First-principles data

transition-state theory on PBE0-D3(BJ) run on the gas-phase reaction AlH3 + NH3 → AlH2(NH2) + H2 (remark: not checked against measurements; the barrier from the reactants' complex may be much higher) finished: log10 of the effective first-order rate constant in s⁻¹ for 100 Pa of coreactant at 200 °C = 4.2, log10 of the effective first-order rate constant in s⁻¹ for 100 Pa of coreactant at 300 °C = 4.1, log10 of the effective first-order rate constant in s⁻¹ for 100 Pa of coreactant at 400 °C = 4.0
transition-state theory on PBE0-D3(BJ) run on gas-phase reaction SiMe(OMe)3 + HF → SiF(OMe)3 + CH4 (remark: not checked against measurements; the barrier from the reactants' complex may be much higher) finished: log10 of the effective first-order rate constant in s⁻¹ for 100 Pa of coreactant at 200 °C = -12.5, log10 of the effective first-order rate constant in s⁻¹ for 100 Pa of coreactant at 300 °C = -10.0, log10 of the effective first-order rate constant in s⁻¹ for 100 Pa of coreactant at 400 °C = -8.2
transition-state theory on CCSD(T)//PBE0-D3(BJ) run on gas-phase reaction BEt3 + HF → BEt2F + C2H6 (remark: not checked against measurements; the barrier from the reactants' complex may be much higher) finished: log10 of the effective first-order rate constant in s⁻¹ for 100 Pa of coreactant at 200 °C = -6.3, log10 of the effective first-order rate constant in s⁻¹ for 100 Pa of coreactant at 300 °C = -4.7, log10 of the effective first-order rate constant in s⁻¹ for 100 Pa of coreactant at 400 °C = -3.6
transition-state theory on ωB97M(2)//PBE0-D3(BJ) run on gas-phase reaction BaCp2 + H2O → BaCp(OH) + CpH (remark: not checked against measurements; the saddle lies below the separated products; the barrier from the reactants' complex may be much higher) finished: log10 of the effective first-order rate constant in s⁻¹ for 100 Pa of coreactant at 200 °C = -0.7, log10 of the effective first-order rate constant in s⁻¹ for 100 Pa of coreactant at 300 °C = -0.1, log10 of the effective first-order rate constant in s⁻¹ for 100 Pa of coreactant at 400 °C = 0.3
transition-state theory on PBE0-D3(BJ) run on gas-phase reaction La(NMe2)3 + NH3 → La(NH2)(NMe2)2 + HNMe2 (remark: not checked against measurements; the saddle lies below the separated products; the reactants first form a complex; the barrier from the reactants' complex may be much higher; at the collision or kT/h limit) finished: log10 of the effective first-order rate constant in s⁻¹ for 100 Pa of coreactant at 200 °C = 7.0
transition-state theory on r2SCAN-D4//PBE0-D3(BJ) run on gas-phase reaction SiH2Br2 + HF → SiH2FBr + HBr (remark: not checked against measurements; the barrier from the reactants' complex may be much higher) finished: log10 of the effective first-order rate constant in s⁻¹ for 100 Pa of coreactant at 200 °C = -6.5, log10 of the effective first-order rate constant in s⁻¹ for 100 Pa of coreactant at 300 °C = -4.8, log10 of the effective first-order rate constant in s⁻¹ for 100 Pa of coreactant at 400 °C = -3.6
transition-state theory on ωB97M(2)//PBE0-D3(BJ) run on the gas-phase reaction GaCp3 + H2O → GaCp2(OH) + CpH (remark: not checked against measurements; the barrier from the reactants' complex may be much higher) finished: log10 of the effective first-order rate constant in s⁻¹ for 100 Pa of coreactant at 200 °C = 0.0, log10 of the effective first-order rate constant in s⁻¹ for 100 Pa of coreactant at 300 °C = 0.4, log10 of the effective first-order rate constant in s⁻¹ for 100 Pa of coreactant at 400 °C = 0.6
transition-state theory on r2SCAN-D4//PBE0-D3(BJ) run on gas-phase reaction Ta(OtBu)5 + NH3 → Ta(NH2)(OtBu)4 + tBuOH (remark: not checked against measurements; the saddle lies below the separated products; the barrier from the reactants' complex may be much higher) finished: log10 of the effective first-order rate constant in s⁻¹ for 100 Pa of coreactant at 200 °C = -0.1, log10 of the effective first-order rate constant in s⁻¹ for 100 Pa of coreactant at 300 °C = 0.2, log10 of the effective first-order rate constant in s⁻¹ for 100 Pa of coreactant at 400 °C = 0.4
transition-state theory on ωB97M(2)//PBE0-D3(BJ) run on the gas-phase reaction Rh(iPr-amd)3 + H2 → RhH(iPr-amd)2 + HiPr-amd, iPr-amd: N,N'-diisopropylacetamidinato (remark: not checked against measurements; oxidative addition wasn't searched) finished: log10 of the effective first-order rate constant in s⁻¹ for 100 Pa of coreactant at 200 °C = -10.7, log10 of the effective first-order rate constant in s⁻¹ for 100 Pa of coreactant at 300 °C = -8.0, log10 of the effective first-order rate constant in s⁻¹ for 100 Pa of coreactant at 400 °C = -6.2
transition-state theory on ωB97M-V//PBE0-D3(BJ) run on the gas-phase reaction Si(nPr)(OMe)3 + H2O → Si(nPr)(OH)(OMe)2 + MeOH (remark: not checked against measurements; the barrier from the reactants' complex may be much higher) finished: log10 of the effective first-order rate constant in s⁻¹ for 100 Pa of coreactant at 200 °C = -9.6, log10 of the effective first-order rate constant in s⁻¹ for 100 Pa of coreactant at 300 °C = -7.7, log10 of the effective first-order rate constant in s⁻¹ for 100 Pa of coreactant at 400 °C = -6.3
transition-state theory on r2SCAN-D4//PBE0-D3(BJ) run on gas-phase reaction AsF3 + NH3 → AsF2(NH2) + HF (remark: not checked against measurements; the saddle lies below the separated products; the barrier from the reactants' complex may be much higher) finished: log10 of the effective first-order rate constant in s⁻¹ for 100 Pa of coreactant at 200 °C = -2.3, log10 of the effective first-order rate constant in s⁻¹ for 100 Pa of coreactant at 300 °C = -1.4, log10 of the effective first-order rate constant in s⁻¹ for 100 Pa of coreactant at 400 °C = -0.7
transition-state theory on ωB97M(2)//PBE0-D3(BJ) run on gas-phase reaction MoOCl4 + H2 → Mo(O)HCl3 + HCl (remark: not checked against measurements) finished: log10 of the effective first-order rate constant in s⁻¹ for 100 Pa of coreactant at 200 °C = -10.7, log10 of the effective first-order rate constant in s⁻¹ for 100 Pa of coreactant at 300 °C = -8.1, log10 of the effective first-order rate constant in s⁻¹ for 100 Pa of coreactant at 400 °C = -6.3
transition-state theory on PBE0-D3(BJ) run on the gas-phase reaction Ru(iPr-amd)3 + H2O → Ru(OH)(iPr-amd)2 + HiPr-amd, iPr-amd: N,N'-diisopropylacetamidinato (remark: not checked against measurements; the saddle lies below the separated products; the barrier from the reactants' complex may be much higher) finished: log10 of the effective first-order rate constant in s⁻¹ for 100 Pa of coreactant at 200 °C = -5.6, log10 of the effective first-order rate constant in s⁻¹ for 100 Pa of coreactant at 300 °C = -4.3, log10 of the effective first-order rate constant in s⁻¹ for 100 Pa of coreactant at 400 °C = -3.3
transition-state theory on ωB97M(2)//PBE0-D3(BJ) run on gas-phase reaction Rh(Me-amd)3 + NH3 → Rh(NH2)(Me-amd)2 + HMe-amd, Me-amd: N,N'-dimethylacetamidinato (remark: not checked against measurements; the saddle lies below the separated products; the reactants first form a complex; the barrier from the reactants' complex may be much higher) finished: log10 of the effective first-order rate constant in s⁻¹ for 100 Pa of coreactant at 200 °C = -5.2, log10 of the effective first-order rate constant in s⁻¹ for 100 Pa of coreactant at 300 °C = -2.6, log10 of the effective first-order rate constant in s⁻¹ for 100 Pa of coreactant at 400 °C = -0.9
transition-state theory on ωB97M(2)//ωB97M-V run on gas-phase reaction Fe(acac)2 + H2O → Fe(OH)(acac) + Hacac, acac: acetylacetonato (remark: not checked against measurements; the saddle lies below the separated products; the barrier from the reactants' complex may be much higher) finished: log10 of the effective first-order rate constant in s⁻¹ for 100 Pa of coreactant at 200 °C = -1.2, log10 of the effective first-order rate constant in s⁻¹ for 100 Pa of coreactant at 300 °C = 0.8, log10 of the effective first-order rate constant in s⁻¹ for 100 Pa of coreactant at 400 °C = 1.1
transition-state theory on PBE0-D3(BJ) run on gas-phase reaction Al(tBu)3 + NH3 → Al(tBu)2(NH2) + isobutane (remark: not checked against measurements; the barrier from the reactants' complex may be much higher) finished: log10 of the effective first-order rate constant in s⁻¹ for 100 Pa of coreactant at 200 °C = 2.2, log10 of the effective first-order rate constant in s⁻¹ for 100 Pa of coreactant at 300 °C = 2.3, log10 of the effective first-order rate constant in s⁻¹ for 100 Pa of coreactant at 400 °C = 2.3
transition-state theory on ωB97M(2)//PBE0-D3(BJ) run on gas-phase reaction La(NEtMe)3 + NH3 → La(NH2)(NEtMe)2 + HNEtMe (remark: not checked against measurements; the saddle lies below the separated products; the reactants first form a complex; the barrier from the reactants' complex may be much higher) finished: log10 of the effective first-order rate constant in s⁻¹ for 100 Pa of coreactant at 200 °C = 6.3, log10 of the effective first-order rate constant in s⁻¹ for 100 Pa of coreactant at 300 °C = 5.7, log10 of the effective first-order rate constant in s⁻¹ for 100 Pa of coreactant at 400 °C = 5.2
transition-state theory on PBE0-D3(BJ) run on gas-phase reaction ZrCp2Me2 + NH3 → ZrCpMe2(NH2) + CpH (remark: not checked against measurements; the barrier from the reactants' complex may be much higher) finished: log10 of the effective first-order rate constant in s⁻¹ for 100 Pa of coreactant at 200 °C = -12.9, log10 of the effective first-order rate constant in s⁻¹ for 100 Pa of coreactant at 300 °C = -10.2, log10 of the effective first-order rate constant in s⁻¹ for 100 Pa of coreactant at 400 °C = -8.2
transition-state theory on r2SCAN-D4//PBE0-D3(BJ) run on the gas-phase reaction Ir(EtCp)(chd) + H2 → IrH(chd) + EtCpH, chd: 1,3-cyclohexadiene (remark: not checked against measurements; the saddle lies below the separated products; oxidative addition wasn't searched) finished: log10 of the effective first-order rate constant in s⁻¹ for 100 Pa of coreactant at 200 °C = -15.1, log10 of the effective first-order rate constant in s⁻¹ for 100 Pa of coreactant at 300 °C = -10.6, log10 of the effective first-order rate constant in s⁻¹ for 100 Pa of coreactant at 400 °C = -7.5
transition-state theory on ωB97M(2)//ωB97M-V run on the gas-phase reaction WBr6 + H2 → WHBr5 + HBr (remark: not checked against measurements) finished: log10 of the effective first-order rate constant in s⁻¹ for 100 Pa of coreactant at 200 °C = -5.8, log10 of the effective first-order rate constant in s⁻¹ for 100 Pa of coreactant at 300 °C = -4.0, log10 of the effective first-order rate constant in s⁻¹ for 100 Pa of coreactant at 400 °C = -2.8
transition-state theory on CCSD(T)//PBE0-D3(BJ) run on gas-phase reaction CrO2Cl2 + HF → CrO2FCl + HCl (remark: not checked against measurements; the program warned about an electronic state; the barrier from the reactants' complex may be much higher) finished: log10 of the effective first-order rate constant in s⁻¹ for 100 Pa of coreactant at 200 °C = -5.3, log10 of the effective first-order rate constant in s⁻¹ for 100 Pa of coreactant at 300 °C = -3.9, log10 of the effective first-order rate constant in s⁻¹ for 100 Pa of coreactant at 400 °C = -2.9
transition-state theory on ωB97M(2)//PBE0-D3(BJ) run on gas-phase reaction Sb(NEt2)3 + NH3 → Sb(NH2)(NEt2)2 + HNEt2 (remark: not checked against measurements; the barrier from the reactants' complex may be much higher) finished: log10 of the effective first-order rate constant in s⁻¹ for 100 Pa of coreactant at 200 °C = -7.5, log10 of the effective first-order rate constant in s⁻¹ for 100 Pa of coreactant at 300 °C = -5.8, log10 of the effective first-order rate constant in s⁻¹ for 100 Pa of coreactant at 400 °C = -4.6
transition-state theory on r2SCAN-D4//PBE0-D3(BJ) run on the gas-phase reaction TiCp(OMe)3 + H2 → TiCpH(OMe)2 + MeOH (remark: not checked against measurements) finished: log10 of the effective first-order rate constant in s⁻¹ for 100 Pa of coreactant at 200 °C = -12.0, log10 of the effective first-order rate constant in s⁻¹ for 100 Pa of coreactant at 300 °C = -9.3, log10 of the effective first-order rate constant in s⁻¹ for 100 Pa of coreactant at 400 °C = -7.4
transition-state theory on CCSD(T)//PBE0-D3(BJ) run on gas-phase reaction ZnEt2 + NH3 → ZnEt(NH2) + C2H6 (remark: not checked against measurements; the barrier from the reactants' complex may be much higher) finished: log10 of the effective first-order rate constant in s⁻¹ for 100 Pa of coreactant at 200 °C = -9.1, log10 of the effective first-order rate constant in s⁻¹ for 100 Pa of coreactant at 300 °C = -7.0, log10 of the effective first-order rate constant in s⁻¹ for 100 Pa of coreactant at 400 °C = -5.5